Task: estimate the r²SCAN ΔSCF on r²SCAN+rVV10 geometries result for a surface Hf atom (bonded to 6 O, and to S of the adsorbate; 1.3 Å below the adsorbate-free surface's top heavy atom) beside reacted EtSH (split into C2H5S (on Hf) and H (on O)) on bare monoclinic HfO2(-111) (coverage 0.76 per nm²) (remark: its lab check passed, but had no case like this; other products may be lower; less sure for a transition metal in a compound).
Answer: core-level Hf 4f7/2 binding-energy shift (relative to the substrate's own line) -0.19 eV, initial-state part of the Hf 4f7/2 shift (relative to the substrate's own line) -0.13 eV and final-state (screening) part of the Hf 4f7/2 shift (relative to the substrate's own line) -0.06 eV